Calculated properties

| Crystal | Space group | System | Method | Remark | Result |
|---|---|---|---|---|---|
| one Ta atom on free-standing monolayer h-BN with a divacancy | - | at the transition state for passing through | r2SCAN+rVV10 | - | distortion energy of the sheet 2.30 eV |
| ZnInGaO4 | R3m, No. 160 | gallium-site calcium (Ca_{Ga}), ordered structure, -1 charge state, defect concentration 1×10²⁰ cm⁻³, electron-phonon scattering neglected | PBEsol (partly with r2SCAN force constants) + T-matrix and Boltzmann transport | the same calculation in r2SCAN missed its lab check on dopants that give free carriers; the defect's scattering is probably a little low; the real, disordered material conducts heat much less well | average rate of phonon scattering by defects at 0.5 THz 0.0098 ns⁻¹; average rate of phonon scattering by defects at 1 THz 0.16 ns⁻¹; average rate of phonon scattering by defects at 1.5 THz 0.88 ns⁻¹; average rate of phonon scattering by defects at 2 THz 8.3 ns⁻¹; average rate of phonon scattering by defects at 3 THz 30 ns⁻¹; average rate of phonon scattering by defects at 4 THz 41 ns⁻¹ |
| product complex of the gas-phase reaction CoCp2 + Si(OH)4 → Co(OSi(OH)3)Cp + CpH | - | doublet; second reactant: a molecular model of a silanol, in a model with no Si-H; surface modeled: silica | ωB97X-D3(BJ) | - | H–C distance (bond formed in the reaction) 1.10 angstrom; bond order (Mayer) of the H–C bond formed on going from reactants to products 0.92 |
| amorphous SiO2 with 4.1 OH per nm² | - | (cyclopentadienyl)tris(dimethylamido)hafnium adsorbed on a full inhibitor layer of HCOOH (bound by HCOOH + OH* → CHO2* + H2O; 4.1 per nm²), 1.45 nm² cell | transition-state theory on r2SCAN+rVV10 | not checked against measurements; one patch of a glass that a learned potential made; the slab has a lower form; with estimated vibrations | base-10 logarithm of the rate constant for desorption of the intact molecule in s⁻¹ at 150 °C 12.5 |
| ordered Hf0.5Zr0.5O2 | Pc, No. 7 | hafnium–oxygen divacancy (V_{Hf}–V_{O}), polar orthorhombic phase, Hf and Zr in alternate (001) planes, charge -1, spin 1/2, on the O site with 2 Hf and 1 Zr at a mean 2.11 Å, about C1 symmetry, nucleus: O with 1 Hf at 2.09 Å and 2 Zr at 2.10 to 2.12 Å, 2.72 Å from the atom with the most spin | r2SCAN on HSE06 geometries | this charge is never the stable one; in a test radical the isotropic part was over 25% off the all-electron value | ¹⁷O isotropic hyperfine coupling constant -6.12 MHz; A_dip(¹⁷O) (A∥ = A_iso + 2A_dip) -4.08 MHz |
| clean Cu(111) | - | surface Cu atom (bonded to 9 Cu, and to F of the adsorbate; 0.1 Å above the adsorbate-free surface's top heavy atom; one of 2 alike) beside intact adsorbed HfF4, adsorption density 1.14 nm⁻² | RPBE ΔSCF on r2SCAN+rVV10 geometries | its lab check passed, but had no case like this | Cu 2p3/2 XPS peak position on a Fermi-referenced binding-energy scale calibrated with one measured line 932.38 eV; Cu 2p3/2 core-level shift with respect to the substrate line -0.43 eV |
| bare (-111) surface of monoclinic ZrO2 | - | etch step Cl2(g) → Cl (on 1 O and 1 Zr) + Cl (on 2 Zr) (Cl2 breaking its Cl-Cl bond), lateral cell area of 1.33 nm² | r2SCAN+rVV10 | not checked against measurements; no saddle was found; the barrier from the intact adsorbed state is unknown | transition-state energy relative to the initial state of the path 0.00 eV |
| aqueous Ge-O scission with OH⁻ as the etching species (GeCl3-OGeH3 cluster for GeO2) | - | 3 added explicit waters, c(etchant) = 1 mol/L, along the associative path | LC-ωPBE-D3(BJ)/SMD//B3LYP-D4 | this method missed its lab check | Gibbs free energy of activation ΔG‡ at 25 °C for the greatest climb from the reactants or any previously reached minimum 50.1 kJ mol⁻¹; base-10 logarithm of the per-bond Eyring rate in s⁻¹ at 25 °C and an etchant concentration of 1 mol L⁻¹ 4.0 |
| the gas-phase reaction AlH(CH3)I → AlHI + CH3 | - | - | r2SCAN+rVV10//PBE0-D3(BJ) | not checked against measurements | heat of reaction, ΔH, at 298 K 313.3 kJ mol⁻¹ |
| the gas-phase reaction GeMe3(OH) → GeMe2(OH) + Me | - | - | a collision-limit estimate on ωB97M(2)//PBE0-D3(BJ) | not checked against measurements | log10 of an upper bound on the high-pressure rate constant in s⁻¹ at 200 °C -19.0; log10 of an upper bound on the high-pressure rate constant in s⁻¹ at 300 °C -12.5; log10 of an upper bound on the high-pressure rate constant in s⁻¹ at 400 °C -7.9 |
| amorphous HfO2 surface with an OH density of 6.7 nm⁻² | - | bis(ethylcyclopentadienyl)ruthenium adsorbed on a full inhibitor layer of acetylacetone (enol) (bound by Hacac + OH* → C5H7O2* + H2O; 3.3 per nm²), at a gas pressure of 10 Pa, in a 1.19 nm² simulation cell | transition-state theory on HSE06-D3(BJ)//r2SCAN+rVV10 | not checked against measurements; crowded by its periodic images; one patch of a glass that a learned potential made; with estimated vibrations | log10 of the equilibrium fractional coverage by the intact molecule at 250 °C, ignoring reactions -6.9 |
| an isolated pair of neutral K and Pt atoms | - | lowest electronic state found, head-on collision, by centre-of-mass energy | scalar-relativistic Hartree-Fock | not checked against measurements | internuclear separation at closest approach for E = 300 eV 0.854 angstrom; internuclear separation at closest approach for E = 1000 eV 0.623 angstrom; internuclear separation at closest approach for E = 3000 eV 0.4393 angstrom |
| zinc blende InAs | - | indium-site calcium (Ca_{In}), Δμ_i = 0 for all elements, relative to the elemental phases | r2SCAN+rVV10 with HSE06 band edges | not checked against measurements | E_form (E_F at midgap) -0.14 eV; preferred defect charge q with the electron chemical potential at mid-gap -1 e |
| zinc blende GaN doped with 41.7% Y on the cation sites | - | unstressed, disorder represented by a single Ga28Y20N48 quasirandom cell | LDA | not checked against measurements | ΔE relative to wurtzite 78.8 meV per formula unit |
| rock salt MgO | - | magnesium-site manganese (Mn_{Mg}), neutral defect with 5 unpaired electrons | HSE06 (partly with r2SCAN force constants) + T-matrix | not checked against measurements; leaves out scattering by the defect's spin or reorientation | phonon-scattering resonance frequency f_res 5.8 THz |
| amorphous Al2O3 surface with an OH density of 7.2 nm⁻² | - | trimethylamine adsorbed, lateral cell area: 1.11 nm² | r2SCAN+rVV10 | not checked against measurements; one patch of a glass that a learned potential made; the slab has a lower form | adsorption energy for molecular (undissociated) adsorption, negative if favorable -1.41 eV |
| perovskite SrTiO3 with 1 La for Sr and 1 Al for Ti in 4 formula units | - | lowest arrangement found, (001) film at +1% biaxial strain, space group P1, pseudocubic axes a ≤ b | PBEsol on r2SCAN+rVV10 geometries | not checked against measurements; for one orientation of the dopants | average strontium Born charge along a 2.57 e; average Born effective charge of Sr along the b axis 2.58 e; average Born effective charge of Sr along the c axis 2.61 e; average lanthanum Born charge along a 4.41 e; average Born effective charge of La along the b axis 4.14 e; average Born effective charge of La along the c axis 4.19 e |
| O vacancy with one H inside, in amorphous InGaO (cation ratio In:Ga = 1:1) | - | -1 charge state, H–Ga bond length 1.54 Å, shortest H···O distance 2.29 Å | r²SCAN | a learned potential made the glass; this method's wavenumbers just missed their lab check | highest harmonic vibrational frequency of H 1988 cm⁻¹; H Bader charge -0.39 e |
| product complex of the gas-phase ligand exchange Ru(acac)2(CO)2 + Si2H6 → RuH(acac)(CO)2 + CH3C(O)CHC(CH3)OSiH2SiH3 | - | singlet; acac: acetylacetonate | r2SCAN-D4//ωB97X-D3(BJ) | not checked against measurements | ΔH(298 K) relative to separated reactants -17.7 kJ mol⁻¹ |
| 4H-SiC | - | silicon-site aluminum next to a carbon vacancy (Al_{Si}–V_{C}), 4H polytype, charge -2, spin 1/2, on the hexagonal site of Si and the quasi-cubic site of C, about Cs symmetry, nucleus: C with 4 Si at 1.87 to 1.94 Å, 1.94 Å from the atom with the most spin, mean of 2 alike | HSE06 | - | A(¹³C) principal value (smallest in magnitude) 27.9 MHz; intermediate-magnitude principal value of the ¹³C hyperfine tensor 28.1 MHz; largest-magnitude principal value of the ¹³C hyperfine tensor 50.1 MHz; core-polarization contribution to the ¹³C isotropic hyperfine coupling constant -7.47 MHz |
| gas-phase reaction Ta(CH3O)5 → Ta(CH3O)3(HCHO) + CH3OH | - | - | r2SCAN-D4//PBE0-D3(BJ) | not checked against measurements | heat of reaction, ΔH, at 298 K 190.9 kJ mol⁻¹ |
| Si22C22O33H66 model of organosilicate glass (SiCOH) with a methyl-to-silicon ratio of 1 | - | reaction Si-O + HF → Si-F + H-O of one molecule with one Si-O bond, one bond chosen as representative, 1.62 Å long, coordination 3 O + 1 C at the attacked Si and 2 Si at the leaving O, angle at that O 150° | transition-state theory on r2SCAN+rVV10 | not checked against measurements; the glass is a bond-switching model; no tunnelling or back reaction | log10 of the pre-exponential factor in s⁻¹ at 25 °C, including the zero-point contribution 12.8; log10 rate coefficient (s⁻¹, molecule already at the bond, 400 °C) 2.2; log10 of the reaction rate per bond in s⁻¹ at 400 °C, in equilibrium with the gas at 1 bar -1.1; log10 of the pre-exponential factor in s⁻¹ at 400 °C, including the zero-point contribution 12.4; log10 rate coefficient (s⁻¹, molecule already at the bond, 900 °C) 6.4; log10 of the reaction rate per bond in s⁻¹ at 900 °C, in equilibrium with the gas at 1 bar 1.7 |
| antipolar orthorhombic (Pbca) ZrO2 where V fills 12.5% and charge-compensating vacancies fill 3.12% of the cation sites | - | unstressed, disorder represented by a single Zr27V4O64 quasirandom cell | LDA | not checked against measurements | energy referenced to the polar Pca21 structure 26.8 meV per formula unit |
| sulfur on the Sc sublattice at the Σ5 (310)[001] symmetric tilt grain boundary in L1₂-ordered Al3Sc | - | 0.95 at/nm² of solute | r²SCAN | - | nearest-neighbour S–Al spacing (minimum) 2.37 angstrom; nearest-neighbour S–Sc spacing (minimum) 2.58 angstrom; change in grain boundary normal expansion with respect to the clean boundary 0.06 angstrom |
| reactant complex of the gas-phase reaction Al(CH3CH(CH3)O)(CH3)2 + Si(NH2)4 → Al(CH3CH(CH3)O)(CH3)(NH2) + Si(CH3)(NH2)3 | - | singlet; second reactant: a molecular model of an amino group; surface modeled: silicon nitride | ωB97X-D3(BJ) | - | Al-C internuclear distance for the bond broken in going from reactants to products 1.97 angstrom; Mayer bond order of the Al–C bond broken in the reaction 1.05; Si-N internuclear distance for the bond broken in going from reactants to products 1.80 angstrom; Mayer bond order of the Si–N bond broken in the reaction 0.92; Al–N distance (bond formed in the reaction) 2.05 angstrom; bond order (Mayer) of the Al–N bond formed on going from reactants to products 0.55 |
| gaseous Ta(NEt)I3⁻ | - | doublet, anion of: (ethylimido)triiodotantalum | ωB97X-D3(BJ) | - | Hirshfeld charge on Ta 0.30 e; Hirshfeld charge on the ethylimido ligand -0.36 e; least positive Hirshfeld charge at a single I center -0.33 e; highest Hirshfeld charge on any I atom -0.28 e; Hirshfeld atomic spin population of tantalum 0.80; Hirshfeld spin population on the ethylimido ligand -0.02 |
| gaseous IF5 | - | name: iodine pentafluoride | r2SCAN-D4//ωB97X-D3(BJ) | not checked against measurements | vertical IP 12.67 eV; adiabatic IE 12.34 eV; vertical first electron affinity 0.51 eV; adiabatic electron affinity 2.61 eV; anion VDE 4.10 eV |
| LuCuSn | P6_3/mmc, No. 194 | relaxed using the r2SCAN functional | HSE06 | - | Sharvin conductance per unit area through the (0001) plane 0.211 ×10¹⁵ S/m²; Sharvin conductance per unit area through the (10-10) plane 0.306 ×10¹⁵ S/m²; Sharvin conductance per unit area through the (11-20) plane 0.313 ×10¹⁵ S/m²; Sharvin conductance per unit area through the (10-11) plane 0.300 ×10¹⁵ S/m² |
| a-Si3N4 surface bearing 4.3 NH2 groups and 4.3 NH groups per nm² | - | reaction [C5H7O2]* + MoO2Br2 → Br* + [C5H7O2]MoO2Br at a full inhibitor layer of acetylacetone (enol) (bound by Hacac + NH2* → C5H7O2* + NH3; 3.4 per nm²), less one molecule per cell,, at a gas pressure of 10 Pa, in a 1.16 nm² simulation cell | transition-state theory on HSE06-D3(BJ)//r2SCAN+rVV10 | not checked against measurements; its edge-sharing tetrahedra may be unusually reactive; one patch of a glass that a learned potential made; the slab has a lower form; with estimated vibrations | lg(r_net / s⁻¹) per site, competing pathways excluded, T = 250 °C -17.1; lg(r_net / s⁻¹) per site, competing pathways excluded, T = 400 °C -13.3; lg(r_net / s⁻¹) per site, competing pathways excluded, T = 550 °C -10.9 |
| bimolecular surface step from Al(CH3CH(CH2)CH3)2* + RuCl2(CO)3* to Al(CH3CH(CH2)CH3)2Cl* + RuCl(CO)3* on RuAl(100) terminated by Al atoms | - | - | rev-vdW-DF2 | - | Ru-Cl bond length in the transition state (breaking bond) 3.01 angstrom; length of the forming Al-Cl bond in the transition state 4.16 angstrom; ν‡ (magnitude of the imaginary frequency, fixed slab) 128 cm⁻¹; net atomic Bader charges summed over the adsorbate in the transition state -2.22 e; ΔZPE‡ (forward) -0.04 eV |
| gas-phase dissociative electron attachment e⁻ + Si(NHSiMe3) → Si + NHSiMe3⁻ | - | - | r2SCAN-D4//ωB97X-D3(BJ) | not checked against measurements | thermodynamic threshold energy at 0 K 2.83 eV |
| amorphous indium-gallium oxide (3:1 In:Ga) | - | O vacancy holding one H (charge 0; as H on metal; the missing O was bonded to 2 In and 2 Ga; nearest metals Ga at 2.0 Å, In at 2.3 Å, Ga at 2.4 Å, In at 2.4 Å and Ga at 3.4 Å) | HSE06 | not checked against measurements; a learned potential made the glass; it may ionize in a larger cell | energy with respect to the mean of the two adjacent charge states (positive means this state is never stable) 0.64 eV |